Calculated properties

## Hf3N2O3 in Cm, Se substituting for N (site 1 of 4), 1 in 8
PET-OMat-S+D3(BJ) (machine-learned potential) results
substitution energy: 3.40 eV